Relaxed structures from a DFT study of Sn on Ga's site at the As core of the Frank partial of vacancy type in GaAs (F-43m)

They can include metastable forms and reference structures, such as a clean host or a free molecule. Learned potentials proposed many of the starting structures, and made any amorphous part.

The defect in the dipole's cell (As308Ga307Sn, net moment 1 μB), relaxed in r2SCAN:
616
Lattice="21.3215 -21.2769 -1.8854 20.0624 21.2769 1.9412 0 0 16.0337" pbc="T T T"
As 23.976 -11.879 0.048
Ga 26.296 -11.046 0.027
As 26.296 -8.586 0.032
Ga 28.539 -7.61 0.009
As 33.069 -7.434 0.035
Ga 7.862 -6.65 0.04
As 28.511 -5.202 0.022
Ga 24.009 -4.546 0.041
As 7.902 -4.185 0.028
Ga 30.553 -3.875 0.035
Ga 10.268 -3.631 -0.041
Ga 3.347 -2.971 0.027
As 24.099 -2.111 0.039
Ga 29.538 -1.695 0.035
Ga 26.361 -1.224 0.022
As 3.486 -0.486 0.037
As 37.708 -0.351 0.047
As 19.104 -18.342 0.089
Ga 21.491 -17.581 0.091
As 21.588 -15.118 0.07
Ga 23.949 -14.344 0.058
Ga 16.948 -14.101 0.075
As 17.004 -11.636 0.068
Ga 19.35 -10.949 0.063
Ga 12.432 -10.407 0.075
As 19.38 -8.499 0.06
As 12.446 -7.953 0.086
Ga 21.703 -7.756 0.051
Ga 14.813 -7.389 0.057
Ga 35.276 -6.248 0.053
As 21.708 -5.31 0.052
As 14.843 -4.956 0.059
Ga 17.188 -4.326 0.065
As 35.279 -3.725 0.05
Ga 37.638 -2.846 0.055
As 17.239 -1.906 0.087
Ga 19.554 -1.172 0.068
Ga 12.662 -0.597 0.097
Ga 14.94 2.13 0.217
As 12.585 1.737 0.887
Ga 9.491 7.593 1.803
As 7.395 6.155 1.925
As 14.108 7.695 1.937
As 9.537 10.052 1.882
Ga 11.69 11.358 1.918
Ga 27.482 -14.305 2.022
As 27.486 -11.796 2.035
Ga 29.687 -10.607 2.019
As 29.762 -8.146 2.034
Ga 25.154 -7.77 2.039
Ga 31.892 -6.768 2.044
As 25.152 -5.318 2.042
Ga 27.409 -4.384 2.027
As 31.886 -4.26 2.042
As 4.486 -3.859 2.032
Ga 6.871 -3.212 2.047
Ga 34.054 -2.926 2.048
As 27.724 -1.953 2.03
Ga 22.992 -1.25 2.047
As 7.129 -0.718 2.049
As 34.064 -0.301 2.04
Ga 4.794 0.293 2.023
Ga 38.948 0.456 2.049
Ga 31.872 0.995 2.029
As 22.986 1.177 2.044
Ga 25.294 1.953 2.032
As 4.949 2.797 2.012
As 32.156 3.476 2.02
Ga 7.355 3.557 1.998
Ga 34.541 4.032 2.022
As 25.301 4.359 2.023
As 18.538 4.526 2.044
Ga 27.646 4.924 2.019
Ga 20.827 5.302 2.026
As 34.654 6.518 2.011
As 27.727 7.357 2.004
As 20.849 7.741 1.995
Ga 30.105 7.86 2.006
Ga 23.163 8.476 1.997
Ga 16.355 8.602 1.973
As 30.126 10.315 1.997
As 23.188 10.918 1.982
As 16.317 11.043 1.953
Ga 25.528 11.596 1.988
Ga 18.621 11.872 1.967
As 25.56 14.041 1.976
As 18.638 14.327 1.955
Ga 20.977 15.101 1.965
As 21.039 17.56 1.956
As 22.673 -18.41 2.102
Ga 17.937 -17.489 2.092
As 25.131 -15.154 2.062
As 18.066 -15.011 2.079
Ga 20.428 -14.278 2.075
As 20.483 -11.814 2.066
As 13.55 -11.338 2.068
Ga 22.82 -11.048 2.054
Ga 15.901 -10.716 2.071
As 22.844 -8.589 2.052
As 15.923 -8.266 2.071
As 8.958 -7.576 2.052
Ga 18.27 -7.622 2.065
Ga 11.307 -6.97 2.06
As 18.293 -5.185 2.069
As 11.319 -4.488 2.062
Ga 20.607 -4.454 2.058
Ga 13.725 -4.112 2.063
As 20.685 -2.017 2.06
As 13.695 -1.714 2.07
Ga 16.075 -1.073 2.077
As 16.248 1.32 2.087
Ga 18.518 2.096 2.061
Ga 14.033 5.304 2.152
As 11.626 4.833 2.67
As 12.737 1.514 3.392
As 10.86 6.958 3.707
Ga 12.92 8.326 3.924
As 12.899 10.748 3.931
As 15.151 14.264 3.946
As 17.501 17.603 3.948
As 19.964 20.875 3.946
Ga 26.284 -11.047 4.042
As 26.287 -8.585 4.046
As 12.449 -7.941 4.041
Ga 28.513 -7.576 4.031
As 33.073 -7.451 4.047
As 28.496 -5.178 4.04
Ga 24.012 -4.548 4.049
Ga 30.55 -3.871 4.044
Ga 3.346 -2.97 4.028
Ga 29.535 -1.692 4.018
Ga 26.363 -1.228 4.045
As 3.486 -0.486 4.003
Ga 1.153 0.393 3.996
As 30.532 0.502 4.038
Ga 35.357 0.519 4.036
As 26.395 1.151 4.045
Ga 21.858 2.017 4.049
Ga 15.043 2.122 4.025
As 8.552 2.597 4.034
As 35.617 3.049 4.03
Ga 3.741 3.645 3.995
As 28.736 4.117 4.042
As 21.915 4.451 4.037
Ga 31.123 4.478 4.036
Ga 24.222 5.19 4.043
As 31.213 6.935 4.016
Ga 33.577 7.48 4.018
As 24.274 7.619 4.002
As 17.45 7.785 3.994
Ga 26.614 8.271 3.987
Ga 19.744 8.587 4.002
As 26.644 10.704 3.986
As 19.752 11.034 3.978
Ga 29.018 11.243 3.998
Ga 15.142 11.79 3.956
Ga 22.077 11.79 3.984
As 22.115 14.244 3.972
Ga 24.466 14.95 3.982
Ga 17.469 15.135 3.957
Ga 19.869 18.399 3.956
As 19.104 -18.343 4.1
Ga 21.49 -17.584 4.105
As 21.587 -15.12 4.082
Ga 23.947 -14.345 4.07
Ga 16.947 -14.106 4.08
As 23.968 -11.88 4.061
As 17.004 -11.641 4.072
Ga 19.35 -10.95 4.07
Ga 12.439 -10.395 4.057
As 19.382 -8.5 4.068
Ga 21.705 -7.757 4.058
Ga 14.813 -7.371 4.08
Ga 7.861 -6.654 4.061
Ga 35.275 -6.254 4.06
As 21.711 -5.312 4.06
As 14.836 -4.933 4.088
Ga 17.186 -4.323 4.073
As 7.9 -4.187 4.068
As 35.278 -3.729 4.05
Ga 37.636 -2.847 4.063
As 24.101 -2.114 4.053
As 17.241 -1.904 4.062
Ga 19.555 -1.167 4.054
Ga 12.698 -0.783 4.128
As 37.706 -0.351 4.052
Ga 8.242 0.091 4.14
As 19.558 1.264 4.089
As 15.195 4.514 4.103
Ga 17.454 5.352 4.056
Ga 10.266 -3.655 4.169
Ga 11.018 3.094 4.277
As 10.347 -1.235 4.808
Ga 28.61 1.827 4.799
Ga 9.554 7.36 5.815
As 9.597 9.902 5.842
As 7.358 6.146 5.902
As 14.005 7.537 5.947
Ga 11.686 11.332 5.933
Ga 27.499 -14.314 6.049
As 27.494 -11.806 6.038
Ga 29.715 -10.653 5.966
As 29.773 -8.177 6.009
Ga 31.889 -6.768 6.042
Ga 27.405 -4.373 6.047
As 31.885 -4.257 6.048
As 4.466 -3.857 6.039
As 27.741 -1.946 6.046
As 34.124 -0.332 6.047
Ga 4.662 0.332 6.025
Ga 31.931 0.874 6.038
Ga 25.22 1.912 6.04
As 4.951 2.815 5.995
As 32.153 3.412 6.028
Ga 7.376 3.594 6.01
Ga 34.525 4.023 6.033
As 25.343 4.34 6.028
Ga 27.672 5.06 6.024
Ga 20.819 5.292 6.047
As 34.652 6.51 6.024
As 27.713 7.456 6.012
As 20.865 7.733 6.002
Ga 30.109 7.88 6.014
Ga 16.261 8.523 5.987
Ga 23.175 8.479 6.005
As 30.135 10.332 6.005
As 23.192 10.919 5.99
As 16.288 10.986 5.965
Ga 25.535 11.578 5.997
Ga 18.596 11.845 5.977
As 25.562 14.029 5.989
As 18.627 14.307 5.964
Ga 20.968 15.092 5.972
As 21.036 17.554 5.962
As 22.689 -18.408 6.111
Ga 17.932 -17.488 6.099
As 25.141 -15.152 6.075
As 18.064 -15.009 6.088
Ga 20.425 -14.276 6.084
As 20.481 -11.812 6.076
As 13.54 -11.318 6.075
Ga 22.817 -11.045 6.066
Ga 15.9 -10.73 6.076
As 22.842 -8.586 6.064
As 15.925 -8.285 6.073
Ga 25.152 -7.766 6.052
As 8.976 -7.586 6.061
Ga 18.268 -7.627 6.073
Ga 11.36 -7.097 6.074
As 25.151 -5.314 6.054
As 18.289 -5.191 6.075
As 11.409 -4.67 6.079
Ga 20.602 -4.46 6.064
Ga 13.743 -4.013 6.095
Ga 6.833 -3.178 6.06
Ga 34.068 -2.943 6.055
As 20.656 -2.026 6.067
As 13.853 -1.567 6.132
Ga 22.969 -1.261 6.055
Ga 16.202 -1.032 6.085
As 6.919 -0.646 6.079
Ga 38.955 0.454 6.058
As 22.941 1.166 6.051
As 16.057 1.372 6.13
Ga 18.39 2.11 6.079
As 18.521 4.536 6.079
Ga 13.903 5.087 6.078
As 12.112 3.442 6.401
As 10.378 -1.194 7.336
Ga 28.61 1.829 7.273
As 10.709 6.879 7.856
Ga 12.836 8.216 7.941
As 12.878 10.676 7.938
Ga 26.294 -11.046 8.049
Ga 28.536 -7.606 8.027
As 33.069 -7.444 8.05
As 28.508 -5.199 8.04
As 7.914 -4.18 8.044
Ga 10.276 -3.624 7.98
Ga 3.351 -2.961 8.043
Ga 26.359 -1.223 8.039
Ga 8.328 0.201 7.957
Ga 1.157 0.396 8.031
As 30.531 0.502 8.037
As 26.396 1.156 8.035
As 8.586 2.818 8.038
As 35.615 3.046 8.037
Ga 3.768 3.647 8
As 28.735 4.123 8.012
As 21.93 4.448 8.044
Ga 31.124 4.479 8.017
Ga 24.232 5.189 8.017
As 31.214 6.936 8.016
Ga 33.574 7.494 8.022
As 24.275 7.618 8.014
As 17.455 7.783 7.987
Ga 26.614 8.269 8.033
Ga 19.749 8.584 7.995
As 26.642 10.701 8.012
As 19.753 11.031 7.982
Ga 29.015 11.238 8.01
Ga 15.115 11.765 7.959
Ga 22.077 11.79 7.99
As 15.142 14.25 7.953
As 22.111 14.244 7.98
Ga 24.461 14.951 7.985
Ga 17.463 15.129 7.964
As 17.501 17.601 7.955
Ga 19.874 18.4 7.964
As 19.987 20.878 7.955
As 19.101 -18.342 8.103
Ga 21.486 -17.58 8.104
As 21.588 -15.117 8.088
Ga 23.948 -14.34 8.078
Ga 16.949 -14.101 8.092
As 23.974 -11.877 8.067
As 17.004 -11.635 8.085
Ga 19.35 -10.948 8.08
Ga 12.433 -10.407 8.092
As 26.294 -8.586 8.051
As 19.38 -8.498 8.078
As 12.448 -7.953 8.103
Ga 21.702 -7.755 8.069
Ga 14.815 -7.391 8.073
Ga 7.867 -6.649 8.057
Ga 35.273 -6.255 8.069
As 21.707 -5.309 8.07
As 14.846 -4.959 8.073
Ga 24.008 -4.546 8.058
Ga 17.19 -4.326 8.082
Ga 30.551 -3.873 8.052
As 35.277 -3.73 8.066
Ga 37.635 -2.849 8.071
As 24.098 -2.111 8.057
As 17.241 -1.907 8.106
Ga 29.536 -1.693 8.051
Ga 19.556 -1.173 8.085
Ga 12.701 -0.602 8.101
As 3.492 -0.476 8.054
As 37.704 -0.353 8.063
Ga 35.356 0.517 8.059
As 19.566 1.258 8.054
Ga 21.864 2.014 8.057
As 15.116 4.524 8.119
Ga 17.392 5.352 8.082
Ga 14.959 2.119 8.229
Ga 10.721 4.373 8.161
As 12.603 1.731 8.865
Ga 9.477 7.575 9.818
As 14.098 7.663 9.943
As 9.536 10.036 9.896
Ga 11.686 11.346 9.931
Ga 29.688 -10.609 10.031
As 29.762 -8.147 10.048
Ga 27.407 -4.382 10.045
As 4.502 -3.843 10.045
Ga 6.891 -3.179 10.045
As 27.723 -1.952 10.048
As 7.167 -0.665 10.031
Ga 4.808 0.309 10.032
Ga 31.872 0.995 10.046
As 4.964 2.811 10.021
As 32.156 3.476 10.037
Ga 7.372 3.599 10.027
Ga 34.54 4.032 10.039
As 25.302 4.359 10.042
Ga 27.647 4.924 10.038
Ga 20.831 5.303 10.043
As 7.368 6.178 9.956
As 34.654 6.518 10.027
As 27.728 7.356 10.022
As 20.853 7.742 10.01
Ga 30.107 7.857 10.023
Ga 23.166 8.478 10.014
Ga 16.344 8.589 9.982
As 30.129 10.312 10.014
As 23.191 10.921 9.998
As 16.311 11.031 9.968
Ga 25.531 11.599 10.004
Ga 18.617 11.867 9.982
As 25.564 14.046 9.992
As 18.638 14.323 9.971
Ga 20.978 15.102 9.982
As 21.042 17.562 9.973
As 22.668 -18.41 10.11
Ga 17.936 -17.489 10.108
As 25.13 -15.154 10.085
As 18.066 -15.011 10.096
Ga 20.428 -14.278 10.093
Ga 27.48 -14.303 10.063
As 20.483 -11.814 10.084
As 27.484 -11.795 10.06
As 13.55 -11.339 10.085
Ga 22.82 -11.047 10.074
Ga 15.901 -10.716 10.089
As 22.843 -8.589 10.07
As 15.923 -8.265 10.089
Ga 25.153 -7.769 10.057
As 8.962 -7.58 10.065
Ga 18.27 -7.621 10.083
Ga 11.309 -6.97 10.076
Ga 31.892 -6.769 10.055
As 25.151 -5.317 10.059
As 18.292 -5.184 10.088
As 11.323 -4.487 10.081
Ga 20.606 -4.454 10.077
As 31.886 -4.261 10.056
Ga 13.731 -4.117 10.08
Ga 34.053 -2.926 10.063
As 20.683 -2.017 10.08
As 13.7 -1.722 10.088
Ga 22.99 -1.25 10.066
Ga 16.077 -1.072 10.098
As 34.064 -0.301 10.056
Ga 38.945 0.456 10.063
As 22.986 1.177 10.063
As 16.253 1.32 10.111
Ga 25.293 1.952 10.05
Ga 18.521 2.094 10.079
As 18.544 4.524 10.06
Ga 13.999 5.269 10.143
As 11.573 4.752 10.546
As 12.744 1.488 11.381
As 10.86 6.888 11.69
Ga 12.905 8.294 11.924
As 12.895 10.726 11.94
Ga 28.515 -7.578 12.045
Ga 3.345 -2.97 12.039
Ga 29.536 -1.693 12.033
As 3.483 -0.487 12.003
Ga 1.151 0.394 12.004
Ga 15.032 2.122 12.043
As 35.616 3.049 12.047
Ga 3.734 3.645 12.001
As 31.214 6.934 12.034
Ga 33.578 7.479 12.035
As 24.274 7.619 12.019
As 17.449 7.785 12.003
Ga 26.614 8.271 12.004
Ga 19.744 8.588 12.014
As 26.644 10.703 12.002
As 19.754 11.036 11.992
Ga 29.02 11.239 12.013
Ga 15.136 11.78 11.97
Ga 22.08 11.795 11.999
As 15.149 14.256 11.96
As 22.121 14.251 11.988
Ga 24.475 14.961 11.998
Ga 17.467 15.132 11.972
As 17.499 17.6 11.963
Ga 19.867 18.397 11.971
As 19.96 20.874 11.958
As 19.105 -18.343 12.116
Ga 21.492 -17.585 12.12
As 21.587 -15.121 12.1
Ga 23.946 -14.347 12.092
Ga 16.947 -14.106 12.098
As 23.968 -11.881 12.08
As 17.004 -11.641 12.09
Ga 19.35 -10.95 12.088
Ga 26.283 -11.045 12.062
Ga 12.439 -10.396 12.073
As 26.286 -8.584 12.064
As 19.381 -8.5 12.085
As 12.449 -7.943 12.057
Ga 21.704 -7.757 12.076
Ga 14.812 -7.37 12.1
As 33.074 -7.449 12.057
Ga 7.861 -6.658 12.068
Ga 35.277 -6.251 12.072
As 21.71 -5.311 12.078
As 28.497 -5.18 12.056
As 14.834 -4.932 12.11
Ga 24.012 -4.548 12.066
Ga 17.184 -4.322 12.093
As 7.9 -4.192 12.065
Ga 30.551 -3.872 12.058
As 35.278 -3.727 12.064
Ga 37.637 -2.846 12.077
As 24.1 -2.114 12.071
As 17.235 -1.901 12.087
Ga 19.551 -1.166 12.075
Ga 26.363 -1.229 12.063
Ga 12.696 -0.792 12.148
As 37.706 -0.35 12.068
As 30.533 0.501 12.055
Ga 35.357 0.519 12.052
As 26.395 1.151 12.063
As 19.556 1.265 12.111
Ga 21.857 2.017 12.068
As 8.545 2.592 12.052
As 28.737 4.116 12.06
As 15.177 4.517 12.104
As 21.914 4.451 12.057
Ga 31.124 4.477 12.054
Ga 24.221 5.19 12.061
Ga 17.44 5.352 12.06
Ga 10.264 -3.657 12.187
Ga 8.241 0.085 12.157
Ga 11.02 3.074 12.225
As 10.341 -1.24 12.832
Ga 28.611 1.827 12.817
Ga 9.573 7.347 13.816
As 9.601 9.897 13.847
As 7.374 6.119 13.932
Ga 11.689 11.334 13.938
Ga 29.72 -10.659 13.976
As 29.775 -8.18 14.022
As 6.876 -0.713 14.045
Ga 4.644 0.313 14.033
As 4.923 2.799 13.998
As 32.154 3.412 14.046
Ga 7.337 3.553 14.018
As 25.342 4.34 14.046
Ga 27.672 5.059 14.042
As 34.652 6.51 14.041
As 27.713 7.455 14.029
As 14.013 7.56 13.959
As 20.86 7.733 14.017
Ga 30.109 7.88 14.031
Ga 16.27 8.53 13.997
Ga 23.171 8.477 14.021
As 30.135 10.331 14.022
As 23.189 10.917 14.006
As 16.291 10.993 13.98
Ga 25.534 11.576 14.012
Ga 18.599 11.848 13.991
As 25.561 14.028 14.004
As 18.628 14.31 13.98
Ga 20.969 15.093 13.987
As 21.036 17.555 13.975
As 22.687 -18.41 14.128
Ga 17.934 -17.489 14.117
As 25.149 -15.158 14.092
As 18.063 -15.009 14.105
Ga 20.424 -14.278 14.101
Ga 27.511 -14.323 14.066
As 20.481 -11.814 14.093
As 27.499 -11.812 14.053
As 13.539 -11.318 14.092
Ga 22.817 -11.045 14.083
Ga 15.899 -10.729 14.094
As 22.843 -8.586 14.081
As 15.924 -8.284 14.092
Ga 25.152 -7.765 14.069
As 8.972 -7.584 14.076
Ga 18.268 -7.627 14.09
Ga 11.357 -7.102 14.089
Ga 31.891 -6.77 14.056
As 25.152 -5.313 14.071
As 18.288 -5.191 14.093
As 11.406 -4.677 14.095
Ga 20.602 -4.46 14.082
Ga 27.408 -4.375 14.064
As 31.887 -4.258 14.063
Ga 13.736 -4.01 14.116
As 4.448 -3.877 14.052
Ga 6.813 -3.221 14.056
Ga 34.069 -2.943 14.071
As 20.656 -2.026 14.085
As 27.743 -1.947 14.063
Ga 22.968 -1.261 14.073
Ga 16.188 -1.028 14.108
As 34.125 -0.332 14.064
Ga 38.956 0.454 14.074
Ga 31.932 0.873 14.056
As 22.941 1.166 14.069
Ga 25.22 1.912 14.057
Ga 18.38 2.111 14.098
Ga 34.526 4.022 14.05
As 18.504 4.538 14.09
Ga 13.911 5.117 14.087
Ga 20.807 5.291 14.062
As 13.837 -1.562 14.164
As 16.043 1.377 14.152
As 12.183 3.399 14.313
Ga 28.611 1.829 15.29
As 10.342 -1.206 15.359
As 10.785 7.028 15.871
Ga 8.205 0.077 15.967
Ga 1.156 0.394 16.048
As 8.437 2.61 16.028
Ga 3.765 3.64 16.017
As 28.736 4.122 16.029
Ga 31.124 4.479 16.034
Ga 24.227 5.189 16.032
As 31.213 6.936 16.034
Ga 33.573 7.494 16.039
As 24.272 7.618 16.03
As 17.45 7.785 16.005
Ga 12.895 8.312 15.956
Ga 26.611 8.268 16.049
Ga 19.745 8.582 16.011
As 12.902 10.743 15.952
As 26.64 10.699 16.028
As 19.749 11.029 15.999
Ga 29.012 11.24 16.025
Ga 15.138 11.8 15.975
Ga 22.073 11.784 16.007
As 22.103 14.236 15.996
As 15.153 14.274 15.969
Ga 24.451 14.937 16.002
Ga 17.472 15.142 15.98
As 17.506 17.61 15.971
Ga 19.877 18.404 15.979
As 19.99 20.88 15.969
As 30.532 0.501 16.054
Ga 35.358 0.517 16.077
As 26.397 1.156 16.051
As 19.562 1.259 16.07
Ga 21.861 2.015 16.073
As 35.616 3.046 16.054
As 21.923 4.448 16.058
As 15.098 4.536 16.142
Ga 17.382 5.355 16.099
Sn 10.621 4.361 16.187
